First-principles data

## HF/a-HfO2, clean amorphous surface, associative (non-dissociative) adsorption at 0.84 nm⁻²
r2SCAN+rVV10 results
remark: one small patch, and a learned potential made the glass; at best metastable, as a reacted form is lower in r2SCAN+rVV10
surface distortion energy: 0.42 eV
deformation energy of the adsorbate: 0.22 eV
adsorbate-surface interaction energy E_int at the adsorbed geometry: -1.49 eV
non-local van der Waals contribution to the adsorption energy: -0.15 eV
adsorption ΔZPE: 0.05 eV
largest harmonic wavenumber of the adsorbed species: 2204 cm^-1